DFT results

With r2SCAN shifted to the HSE06 gap, we obtain for Na<sub>2</sub>Al<sub>2</sub>SnO<sub>6</sub> (space group P-31m) an onset of direct absorption at 1 per μm of 5.82 eV, a theoretical onset above band gap of 0.15 eV, an onset of direct absorption at 10 per μm of 6.19 eV, a direct absorption at 589 nm of 0.00 per μm and an efficiency of an ideal solar cell 0.5 μm thick by direct absorption of 0.0 %.
Calculations on YbB<sub>2</sub>O<sub>4</sub> (space group Pbcn) with DFT (r2SCAN) yield a reflectance (450 nm) of 10 %, a reflectance (550 nm) of 8 %, a reflectance (633 nm) of 9 % and a reflectance (650 nm) of 11 %.
With r2SCAN+rVV10 shifted to the HSE06 gap, we obtain for SrCdSbBr (space group R-3m) a refractive index at long wavelengths of 2.81, an electronic permittivity of 7.87, a refractive index at 589 nm of 3.23, a birefringence at long wavelengths of 0.249, a birefringence at 589 nm of 0.406 and an onset of direct absorption at 1 per μm of 1.57 eV.
With r2SCAN+rVV10, we obtain for C<sub>18</sub>H<sub>16</sub>Cl<sub>2</sub>N<sub>2</sub>O<sub>10</sub> (space group P-1) a bulk over shear modulus of 2.18, a longitudinal sound speed of 3.57 km/s, a transverse sound speed of 1.90 km/s, a mean sound speed of 2.13 km/s, a Debye temperature of 295 K and a minimum lattice thermal conductivity of 0.89 W/(m K).
Calculations on C<sub>5</sub>H<sub>6</sub>ClNO<sub>5</sub> (space group P-1) with r2SCAN+rVV10 yield a nearest neighbours (H–O) of 0.98 Å, a nearest neighbours (H–N) of 1.02 Å, a nearest neighbours (C–H) of 1.08 Å, a nearest neighbours (C–O) of 1.34 Å and a nearest neighbours (O–Cl) of 1.44 Å.
Calculations on Nb4Mo2Ge3C3 (space group C2/c) with DFT (r2SCAN) yield a volume of 13.9 Å³/atom.
Calculations on BiAlSe (space group P2<sub>1</sub>/m) with hybrid DFT (HSE06) yield a theoretical band gap of 0.90 eV.
Calculations on Y<sub>12</sub>Ni<sub>6</sub>Sn (space group Im-3) with DFT (r2SCAN) yield a mean spins with what they induce (Ni) of 0.29 μB.